Ni3AgInBi [P3m1, no. 156] by GGA-PBEsol → mean density of states in a window of roughly ±0.2 eV centred on EF 0.451 states/eV per atom, isotropically averaged Drude plasma energy 4.604 eV, Drude plasma frequency for light polarized in the basal plane 4.988 eV, ωp ∥ c 3.721 eV, ⟨ρλ⟩ (orientational average) 13.29 10⁻¹⁶ Ω m², ρ0λ within the basal plane 11.54 10⁻¹⁶ Ω m²
Sn2Ge2SeS2Te [P1] by GGA-PBEsol → orientationally averaged effective hole mass (harmonic average) 0.827 m₀, relative energy vs. the Pm ordering with 67% heteroatomic pairs -0.016 meV per atom
Mg2Cd4S3Se3 [P3m1, no. 156], at 6 GPa by r2SCAN meta-GGA → a 4.081 Å, lattice parameter c 19.97 Å, mass per unit volume 4.792 g cm⁻³, average nearest-neighbour interatomic distance 2.471 Å, minimum distance from S to its nearest neighbors 2.372 Å, d_max from S to its first coordination shell 2.488 Å
WMoS4 [P-6m2] by PBE+D3(BJ) → formation energy from the elements -0.98 eV per atom